First-principles data

Pt2SSe2Te in Cm, I substituting for S (site 1 of 2), 1 in 6 by mBEEF -> density of states within about 0.4 eV of the Fermi energy 0.250 states/eV per atom